Simulation summary

Formula; Symmetry; Functional; Bulk modulus K [GPa]
La2Au4ZnSi3; #115; r2SCAN; 114